Within PET-OMat-S (machine-learned potential), ordered Mg0.75Zn0.25Se in R-3m is found to have a bulk modulus of 60 GPa.
In6AlN7 in R3m was studied in PBEsol, where its bulk modulus equals 142 GPa.
Within PBEsol, CoCu7 in Fm-3m (remark: not the ground state) is found to have a bulk modulus of 172 GPa.
Ba3SrCa2F6 in C2/m was studied in PBEsol, where its bulk modulus equals 40 GPa.
Within PBEsol, TlInTi2O7 in C2 is found to have a bulk modulus of 123 GPa.
Within N12, Tl2SiCl6 in Fm-3m is found to have a bulk modulus of 11 GPa.
LiSrCuF6 in P312 was studied in PBEsol, where its bulk modulus equals 60 GPa.
ordered Cd0.2Hg0.8Se in Imm2 was studied in Stillinger-Weber (force field), where its bulk modulus equals 52 GPa.
Within PBEsol, ordered HgSe0.25Te0.75 in Pm is found to have a bulk modulus of 43 GPa.
Within PBEsol, BaLaAg2Sb2 in P-3m1 is found to have a bulk modulus of 56 GPa.
ordered KI1.5Cl0.5 in P-1 was studied in PBEsol, where its bulk modulus equals 9 GPa.
RhCu2Al in P4mm was studied in PBEsol, where its bulk modulus equals 178 GPa.
Within PBEsol, Ta2Nb3 in Fmmm is found to have a bulk modulus of 192 GPa.
Mg2PN3 in Cmc21 was studied in PBEsol, where its bulk modulus equals 157 GPa.
Ga6SbAs5 in Cm was studied in PET-OMAD-S (machine-learned potential), where its bulk modulus equals 56 GPa.
Within PET-OMat-S (machine-learned potential), La2Rh4NiPtB2 in I4/mmm is found to have a bulk modulus of 158 GPa.
Within r2SCAN, ScCuMnGe2 in I-4m2 is found to have a bulk modulus of 101 GPa.
Within PET-OMat-S (machine-learned potential), ScRhNiHg in F-43m is found to have a bulk modulus of 132 GPa.
Within PET-OMAD-S (machine-learned potential), HfRhPdCu in Pmmm is found to have a bulk modulus of 182 GPa.
PbSe2 in I4/mcm was studied in PBEsol, where its bulk modulus equals 54 GPa.
Within r2SCAN, ordered GaP0.25As0.75 in Pm is found to have a bulk modulus of 77 GPa.
Within HSE06, MgZnAl in I4mm is found to have a bulk modulus of 60 GPa.
NbNi3 in P63/mmc was studied in MACE-MPA-0 (machine-learned potential), where its bulk modulus equals 226 GPa.
Within PBEsol, TaRh2Cu in P4/mmm is found to have a bulk modulus of 257 GPa.